DFT results

| compound | space group | case | observed | method | remark | result |
|---|---|---|---|---|---|---|
| cobalt diantimonide | I4/mcm | - | CoSb2 (P21/c): band gap = 0.17 eV (thermal gap) | PBEsol | - | theoretical band gap 0.00 eV |
| TiVPd₂Si₄ | P4/mmm | - | - | PBEsol | - | enthalpy of formation -0.52 eV/atom |
| SnGeSe₄ | P4̄2c | - | - | HSE06 | doubtful: it includes the strain energy of another functional's geometry | enthalpy of formation -0.33 eV/atom |
| HfAuZn₂ | F4̄3m | - | - | RPA@r²SCAN | - | enthalpy of formation -0.27 eV/atom |
| ScGa₂AlN₄ | Pmm2 | - | - | SevenNet-l3i5 (machine-learned potential) | without LO-TO splitting | highest optical phonon frequency at Γ 708 cm⁻¹ |
| Mg2HgZnS4 | P3m1 | - | - | r2SCAN | - | length of lattice vector a 3.995 angstrom; unit-cell parameter c 13.12 angstrom; volumetric mass density 4.055 g/cm^3; average distance from each atom to its closest neighbor 2.424 angstrom; distance from mercury to the closest atom in its first coordination shell 2.536 angstrom; longest center-to-vertex distance in the Hg coordination polyhedron 2.538 angstrom |
| TlAu₂Sb | Pm | - | - | PBEsol | - | bulk modulus B 83 GPa |
| Cu₄AgIn | C2/m | on the lattice of Au4AgIn | - | MACE-MPA-0 (machine-learned potential) | - | frequency of the lowest Γ-point optical mode (negative values denote imaginary frequencies) -35.21 cm⁻¹ |
| BaHfBi₂ | R3̄m | +1% biaxial strain in the (0001) plane | - | r2SCAN | - | strain perpendicular to the (0001) plane -0.911 % |
| Mo₂TiSi₃ | Amm2 | -0.75% uniaxial strain along [010] | - | MS-PBEl | - | average volume per atom 14.2 Å³ per atom |
| SrAl₂Ge₂O₈ | P3̄ | - | - | PBEsol+D3 | doubtful | directionally averaged hole effective mass (harmonic mean) 5.411 m_0 |
| Sc₄AsSb₃ | Cmmm | - | - | PBEsol | - | bulk modulus B 77 GPa |
| Ga5AlP6 | P3m1 | - | - | HSE06 | - | theoretical band gap 2.16 eV |
| Rh₃Cu₆InSn₂ | C2/m | +4.5% shear strain between [010] and [100] | - | r2SCAN | - | frequency of the lowest Γ-point optical mode (negative values denote imaginary frequencies) 70.02 cm⁻¹ |
| CdZrZn₂ | P4/mmm | - | - | PET-MAD-S 1.6 (machine-learned potential) | doubtful: it relaxed to a cell whose proportions differ from the given one's by over 8% | G_Hill 30.13 GPa; VRH Young's modulus 80.98 GPa; second-order elastic constant C11 111.2 GPa; second-order elastic constant C12 78.94 GPa; second-order elastic constant C13 75.71 GPa; second-order elastic constant C33 97.57 GPa |
| Ti₄STe₇ | P3m1 | - | - | rVV10 | - | frequency of the lowest Γ-point optical mode (negative values denote imaginary frequencies) 11.60 cm⁻¹ |
| InAl4N2P3 | R3m | - | - | LDA | - | G_Hill 48.82 GPa; VRH Young's modulus 127.0 GPa; second-order elastic constant C11 172.4 GPa; second-order elastic constant C12 73.82 GPa; second-order elastic constant C13 58.98 GPa; second-order elastic constant C33 230.4 GPa |
| InSb₂GaAlAs₅ | Cm | - | - | MACE-MPA-0 (machine-learned potential) | - | average volume per atom 28.4 Å³ per atom |
| SnGeSSe | Pmn2₁ | - | - | rVV10 | - | average volume per atom 25.5 Å³ per atom |
| ZrIrBi | F4̄3m | - | - | PBEsol | - | theoretical band gap 0.41 eV |
| BaAuSn | P63/mmc | +1.5% biaxial strain in the (11-20) plane | - | PBEsol | - | frequency of the lowest Γ-point optical mode (negative values denote imaginary frequencies) 37.25 cm⁻¹ |
| Al₂TaC₃ | P3̄m1 | -1% biaxial strain in the (10-10) plane | - | HSE06 | - | frequency of the lowest Γ-point optical mode (negative values denote imaginary frequencies) 57.84 cm⁻¹ |
| Na3Hg2In3Te8 | P-4 | - | - | r2SCAN | - | theoretical smallest direct gap 0.880 eV |
| RhPt₂Si | C2/m | - | - | LDA | doubtful: it includes the strain energy of another functional's geometry | enthalpy of formation -0.57 eV/atom |
| BaLu₂O₄ | Fd3̄m | - | - | PBEsol | - | directionally averaged hole effective mass (harmonic mean) 1.367 m_0; G_Hill 34.40 GPa; VRH Young's modulus 94.13 GPa; second-order elastic constant C11 145.7 GPa; second-order elastic constant C12 105.8 GPa |
| GaClBrI | P2₁/m | - | - | r²SCAN+D3(BJ) | - | average volume per atom 35.6 Å³ per atom |
| LiNbO3-type ZnGeO3 | R3c | +1% uniaxial strain along [11-20] | - | r2SCAN | - | strain energy 0.964 meV per atom; applied uniaxial stress (σ > 0 for tension) 3.269 GPa |
| Cs₃Li₃P₂ | R3̄m | - | - | r2SCAN | - | conduction-band effective mass 0.25 m_0 |
| Pb₄CdS₄Se | R3m | - | - | PBEsol | - | average volume per atom 24.9 Å³ per atom |
| Fe₅In | P3̄m1 | - | - | SOGGA11 | - | enthalpy of formation 0.07 eV/atom |
| HfAuGa | F4̄3m | - | - | MS2 | - | conduction-band effective mass 0.36 m_0 |
| Ti₂CGe MAX phase | P6₃/mmc | +1% biaxial strain in the (10-10) plane | unstrained Ti2CGe (P63/mmc): band gap = 0 eV (a metal, no gap) | HSE06 | - | theoretical band gap 0.00 eV |